Computed values

Compound & Symmetry & Theory & Enthalpy of formation [eV atom⁻¹] \\
\hline
tantalum indium carbide Ta$_{6}$In$_{3}$C$_{4}$ & P-6m2 & DFT-r2SCAN & -0.52 \\